substitutional Sn on an Zn site with added H near the amorphous Al₂O₃/amorphous InGaZn₄O₇ interface, 0.3 Å from interface 1 on the amorphous InGaZn₄O₇ side by HSE06 (remark: one site in one model; a metastable level; this method missed its lab check) => defect level (+2/+1) above EV of a-InGaZn₄O₇ 1.40 eV
oxygen vacancy near the a-HfO₂/a-InGaZn₄O₇ interface, layer: amorphous InGaZn₄O₇, distance from interface 2: 2.0 Å, bonded atoms: 1 Ga + 1 In + 2 Zn by r2SCAN (remark: one site in one model; one charge is only metastable; the glass itself may hold the carrier; the defect moves or rebonds away from this site; includes a wider rearrangement of the stack; a lower structure may be missing; the same calculation in HSE06 missed its lab check) => defect level (+2/0) above EV of a-InGaZn₄O₇ 1.80 eV